zinc blende SiC, Er-for-Si substitution, defect charge of -1
functional: r²SCAN + T-matrix
remark: not checked against measurements; the defect's scattering is probably a little low; a charged defect's resonance can depend on the cell's size
f_res,min from the phonon scattering phase shifts, sharp or broad resonance: 3.3 THz

diamond (C), Bi substitutional, neutral charge state with 1 unpaired electron
functional: HSE06 (partly with r²SCAN force constants) + T-matrix
remark: not checked against measurements; leaves out scattering by the defect's spin or reorientation; from a small supercell, whose images affect the defect strongly
f_res,min from the phonon scattering phase shifts, sharp or broad resonance: 3.8 THz

zinc-blende GeSi (space group F-43m), Rh on Ge's site, ordered model, neutral, 1 unpaired electron
functional: HSE06 (partly with r²SCAN force constants) + T-matrix
remark: not checked against measurements; leaves out scattering by the defect's spin or reorientation; rough, as its electronic state depends on the k-points; the real, disordered material conducts heat much less well
f_res,min from the phonon scattering phase shifts, sharp or broad resonance: 1.2 THz